| Crystal | Symmetry | System | Theory | Result |
|---|---|---|---|---|
| Ca2Zn2OSe2F2 | I4/mmm | - | PBEsol | electron effective mass 0.35 m0 |
| Ru4PtNi | Cmmm | on the lattice of Fe4PtNi | r2SCAN | calculated band-gap energy 0.00 eV |